Crystal & Case & Functional & Remark & E_B(In 3d) − ⟨E_B(In 3d, defect-free film)⟩ [eV] \\
\hline
underdense amorphous InGaZnO4 of density 4.75 g/cm³ & In atom (with a share of the trapped electrons; neighbours O at 2.16, 2.19 and 2.23 Å; nearest metal Zn at 2.62 Å; 1.71 Å from the defect) at an O vacancy holding one H (charge -1; as H on metal; the missing O was bonded to 1 In, 1 Ga and 1 Zn; nearest metals In at 1.7 Å, Zn at 1.8 Å, Ga at 2.3 Å, In at 3.7 Å and In at 4.2 Å) & r²SCAN ΔSCF & not checked against measurements; a learned potential made the glass; metals trap two of the electrons, and in HSE06 such forms are almost never as stable as charge +1; without the cell's charged background, about 0.2 eV higher per unit of positive charge & -0.41 \\